First-principles data

| crystal | case | method | average C–O bond length over 2 bonds to the defect C [Å] |
|---|---|---|---|
| ferroelectric orthorhombic hafnium(IV) oxide | C_O–Sc_Hf center, charge +3, at a 3-fold site of O, C1 symmetry | RPBE at r²SCAN's lattice | 1.328 |